DFT results

Sn2ZrHfSe8, 2D form, -2.4% uniaxial strain along the shortest lattice vector / optB88-vdW / work function 6.00 eV
Sn2ZrHfTe8, 2D form, both in-plane lattice constants changed by +0.75% / r²SCAN / work function 5.29 eV